DFT results

Q: What does PET-OMAD-S (machine-learned potential) give for ScZrP₂ (space group P4/mmm, tetragonal)?
A: The bulk modulus is 122 GPa.

Q: What does r2SCAN give for the neutral Ta vacancy (next to 4 Ta and 4 W) in Ta₃W (space group P4/mmm, tetragonal) (32-atom supercell)?
A: The mean outward shift of the defect site's first shell of neighbours is -0.128 Å and the largest shift of a host atom is 0.202 Å.

Q: What does HSE06 give for a (100)-cut slab of YNi₂Sb₂ (thickness t ≈ 9 Å (ordered-cell indices), Cu substitution at the outermost Ni sites)?
A: The calculated band gap is 0.00 eV.

Task: estimate the HSEsol result for the (100) surface of VMoRu (space group P4/nmm, tetragonal) (film thickness 6.0 Å).
Answer: density of states within about 0.2 eV of the Fermi level 0.618 states/eV per atom

Q: What does mBEEF give for Te (tellurium) (space group Pm-3m, cubic)?
A: The density of states within about 0.2 eV of the Fermi level is 0.559 states/eV per atom and the mean Fermi velocity is 15.68 10⁵ m/s.

Q: What does HSEsol give for an isolated sheet of Hf₂VS₄Se₂ (space group C2/m, monoclinic) (1L)?
A: The largest spin moment on one atom is 1.127 μB.

Q: What does PBEsol give for MgCoGe (space group P4/nmm, tetragonal)?
A: The volume is 15.1 Å³ per atom.

Q: What does HSE06 give for neutral antisite Ge on the Sn sublattice in Hf₂SnGeO₈ (space group Cmm2, orthorhombic) (48-atom supercell)?
A: The mean outward shift of the defect site's first shell of neighbours is -0.120 Å and the largest shift of a host atom is 0.133 Å.